When Cr_Zr in m-zirconium(IV) oxide (charge +2) is calculated with r2SCAN (remark: metastable, as the same atoms form a lower defect; the ground state's spin is unsure), the mean Bader charge on 2 Zr atoms at 3.9 Å from the defect centre is 2.66 e, the Zr Bader charge (one atom, 4.2 Å from the defect center) is 2.63 e and the O Bader charge (one atom, 4.2 Å from the defect center) is -1.35 e.